First-principles data

Q: What does TASK give for an O vacancy close to the interface between SiO₂ and 4H-SiC(112̄0) (4.9 Å into the amorphous SiO2 from interface 1, at a site bonded to 2 Si) (remark: one site in one model; not converged with the cell's size; the same calculation in HSE06 missed its lab check)?
A: The Et − Ev (+2/0), 4H-SiC is 1.11 eV.

Task: estimate the RPBE ΔSCF on r2SCAN+rVV10 geometries result for a surface Ti atom (bonded to H and 8 Si; level with the adsorbate-free surface's top heavy atom) beside reacted HBr (split into Br (on Ti) and H (on Si and Ti)) on bare C54-phase TiSi₂(001) (coverage 0.64 per nm²) (remark: its lab check passed, but had no case like this; the thin slab distorts; the surface is metastable, as it has a lower form; its calibration, in a metal, may not carry over; other products may be lower).
Answer: binding energy Eb of the titanium 2p3/2 level with respect to the Fermi energy after calibration to one experimental line 453.87 eV

Task: estimate the r2SCAN+rVV10 result for (cyclopentadienyl)tris(dimethylamido)hafnium adsorbed on hydroxylated monoclinic ZrO2(-111), with 4.5 bridging OH per nm² (1.33 nm² cell) (remark: not checked against measurements; a lower, reacted state exists; includes a rearrangement of the surface).
Answer: adsorption energy for molecular (undissociated) adsorption, negative if favorable -1.36 eV

Q: What does r2SCAN+rVV10 give for one NH3 molecule in low-density non-crystalline SiO₂ (at one cell's bottleneck, in a ring of 9 Si and 9 O atoms, centred 2.8 Å from the nearest atom of the undisturbed glass, closest contact H to O 2.33 Å, at the transition state) (remark: the glass is a bond-switching model; one of the path's saddles is unconfirmed, so the barrier may be too low; a lower path may be missing; the top is approximate, as no saddle converged)?
A: The molecular Bader charge is 0.00 e, the longest molecular bond length is 1.019 angstrom, the greatest distance moved by any atom of the glass is 0.14 angstrom and the strain energy stored in the glass is 0.04 eV.

Task: estimate the scalar-relativistic LDA result for a neutral Mn atom interacting with a neutral Sb atom in vacuum (lowest electronic state found, classical scattering by the repulsive part of the potential, by centre-of-mass energy) (remark: not checked against measurements).
Answer: transport cross-section σtr at E = 100 eV 4.46 Å², transport cross-section σtr at E = 300 eV 2.78 Å², transport cross-section σtr at E = 1000 eV 1.46 Å² and transport cross-section σtr at E = 3000 eV 0.774 Å²

Task: estimate the LC-ωPBE-D3(BJ)/SMD//B3LYP-D4 result for Ge–O bond cleavage in GeH(GeH₃)₂–OH (germanium cluster model) by H₃PO₄ in aqueous solution (3 further explicit waters, etchant at 1 mol/L, associative path) (remark: this method missed its lab check).
Answer: free energy of the pre-reaction complex with respect to the isolated reactants at 25 °C 11.3 kJ/mol, ΔGIM relative to the sum of the isolated reactants (adduct intermediate, T = 25 °C) 6.6 kJ/mol and Gibbs free energy of the product complex relative to the separated reactants at 25 °C -8.2 kJ/mol

Task: estimate the r2SCAN+rVV10 result for initially bare Si0.5Ge0.5(100), with buckled dimers (p(2×2)), after adsorbing 6.5 HCl per nm² (1.23 nm² cell) (remark: a rebuilt layer, which a real surface needn't reach; one random arrangement of the alloy).
Answer: total number of ruptured back bonds in the cell 7

Task: estimate the B3LYP-D4/C-PCM result for the first transition state in the aqueous cleavage of the Ga-N bond of Ga(OH)2(H2O)-NHGa(OH)2(H2O) (a cluster model of GaN) by H2SO4 (3 further explicit waters, etchant at 1 mol/L, its parts already together, a path on which the metal first binds the new group; at this point: Ga-O forms and H transfer) (remark: the vibrations don't confirm a saddle).
Answer: d(Ga–N) for the bond to the leaving group 1.963 angstrom, magnitude of the unstable-mode frequency 22 1/cm, Ga···O distance for the bond being formed 3.014 angstrom and angle between the forming bond and the leaving-group bond 68 deg

Q: What does HSE06+rVV10 on r2SCAN+rVV10 geometries give for one Bi atom on free-standing pristine monolayer GaS (remark: not checked against measurements; assumes that the spin changes freely)?
A: The permeation barrier across the sheet, referenced to the landing site is 3.19 eV.

Q: What does PBEsol + Boltzmann transport with a constant mean free path give for hexagonal YRh₃Si₂ [P6/mmm] (r2SCAN structure) (remark: the same calculation in r2SCAN missed its lab check; so anisotropic that a polycrystal's value can lie far from the mean)?
A: The low-field ordinary Hall constant at 295 K for a field applied along the a direction (positive if hole-like) is -0.888 ×10⁻¹⁰ m³/C, the 295 K low-field ordinary Hall coefficient (B along c, electrons negative, holes positive) is -10.7 ×10⁻¹⁰ m³/C and the direction-averaged initial slope dρ_H/dB of the ordinary Hall resistivity at 295 K (negative if electron-like) is -4.15 ×10⁻¹⁰ m³/C.

Task: estimate the B2GP-PLYP-D3(BJ)//ωB97X-D3(BJ) result for the gas-phase dissociation tBuNHNH2 → CH3C(CH2)(CH3)NHNH2 + H (parent molecule: tert-butylhydrazine) (remark: not checked against measurements).
Answer: bond dissociation energy at 0 K 4.23 eV

Task: estimate the ωB97X-D3(BJ) result for gaseous TiCp2Cl2⁺ (doublet, cation of: dichlorobis(cyclopentadienyl)titanium).
Answer: ∠(Cp_cent–Ti–Cp_cent) 125 deg